DFT results

Q: What does r²SCAN give for nickel on the silicon sublattice at a threading edge dislocation with b = 1/3⟨11-20⟩ in SiC (space group P6_3mc) (4H crystal, dislocation running along [0001], b = 1/3⟨11-20⟩, plane of glide (1-100), energetically preferred core of those found, line coverage of one defect per 10.1 Å) (remark: this method missed its lab check in Si; may not be converged with the cell's size; a better reconstructed core would probably bind less)?
A: The binding energy to the dislocation (positive = attractive) at a Fermi level 0.69 eV above the VBM is 2.74 eV and the binding energy to the dislocation (positive = attractive) at a Fermi level 1.38 eV above the VBM is 2.53 eV.